Computed values

r2SCAN+SOC gives Cu1 Ga1 Mg4 in I422, tetragonal (-1.5% equibiaxial strain in (100)) (remark: doubtful) an E_strained − E_unstrained of 1.640 meV/atom.
Experimentally, NbC (Fm-3m) has a zone-centre TO phonon of 17 THz (zone-centre optical mode, TO and LO not distinguished). optB88-vdW predicts that rock-salt NbC (remark: without LO-TO splitting) has an ω_max(Γ) of 508 cm-1.
DFT (LDA) gives Cu1 Sc1 Se2 in P4/mmm, tetragonal a D(E) averaged from about 0.2 eV below to about 0.2 eV above E_F of 0.366 states/eV per atom and a Fermi-surface average of v_F of 4.762 10⁵ m/s.
DD-RSH-CAM gives F6 Mn1 Ti1 in Fm-3m, cubic (uniaxial strain ε = +1% along [111]) a maximum site-projected spin moment of 4.570 μB.
DFT-PBEsol predicts that Ag1 C1 Lu2 Ru1 in P4/mmm, tetragonal has a D(E) averaged from about 0.2 eV below to about 0.2 eV above E_F of 0.482 states/eV per atom, a Hill shear modulus of 67.93 GPa, a VRH-averaged elastic modulus E of 173.8 GPa, a c11 of 241.8 GPa, a c12 of 33.24 GPa and a c13 of 64.73 GPa.
SevenNet-0 (machine-learned potential) gives CsRbGaInO4 in P2/m an average volume per atom of 15.9 Å³ per atom.
PET-OMat-S (machine-learned potential) predicts that Co3 Cr1 Ni1 in Cm, monoclinic has an E_f of 0.05 eV per atom.
DFT-r2SCAN predicts that Cl2 I1 Rb1 in P63/mmc, hexagonal has a computed lowest direct bandgap of 2.542 eV.
HSE03 predicts that Cu2AgC3N3S3 in Cm has a longitudinal wave velocity of the polycrystalline aggregate of 4.166 km/s, a polycrystalline transverse sound velocity of 2.005 km/s and a Θ_D (elastic) of 248.7 K.
HISS predicts that Cs3 Fr2 H6 Na1 in Cm, monoclinic has an average volume per atom of 29.3 Å³ per atom.
DFT-PBEsol gives Cl4 K1 Pd1 Rb1 in Pmmm, orthorhombic (remark: doubtful) a hole conductivity effective mass (directional harmonic mean) of 4.306 m₀.
MACE-MPA-0 (machine-learned potential) gives Ag2Cu3 in R-3m a Hill shear modulus of 35.66 GPa, a VRH-averaged elastic modulus E of 94.13 GPa, a c11 of 147.3 GPa, a c12 of 68.05 GPa, a c13 of 53.26 GPa and a c33 of 141.6 GPa.